Computed values

According to r²SCAN+rVV10, cubic LaSn3(110)/monoclinic As2Se3(010) has a shortest interatomic distance across the interface of 2.81 angstrom and an interfacial dipole energy of -1.35 eV.
According to r²SCAN+rVV10, Pnma YF3(010) on Fm-3m TiC(100) (remark: this method missed its lab check) has a film-normal component of the film material's bulk static dielectric tensor of 8.93 and a bulk electronic dielectric constant of the film material normal to the interface of 2.59.
According to r²SCAN+rVV10, tetragonal Zr5Te4(100)/hexagonal BN(0001) has a shortest interatomic distance across the interface of 3.53 angstrom and an interfacial dipole energy of 0.08 eV.
According to r²SCAN+rVV10 with HSE06 band edges, Pm-3m NiAl(110) on P4/nmm BiOF(001) (remark: this method failed a lab check: a barrier's change between two metals on one substrate) has a p-type SBH of 3.90 eV.
At the r2SCAN meta-GGA level, Pt2Si on Si(111) shows a γ_int of 0.50 J/m2.
At the r²SCAN+rVV10 with HSE06 band edges level, tetragonal Ba3In2O6(001) with a cubic Ba2MgWO6(100) overlayer shows a valence band discontinuity ΔEv (positive if higher in the film) of -0.95 eV and a conduction band discontinuity ΔEc (positive if higher in the film) of 1.22 eV.
At the r²SCAN+rVV10 level, tetragonal Ni3P(101)/tetragonal Ba2TiSi2O8(100) (remark: this method failed a lab check: work of separation) shows an ideal work of separation (W_sep) of 0.95 J/m2.
At the r²SCAN+rVV10 level, HfNCl on ZrNI shows a binding energy between the layers of 13.95 meV Å⁻², a vertical distance between the layers of 3.575 angstrom and an interface dipole potential step of -0.039 eV.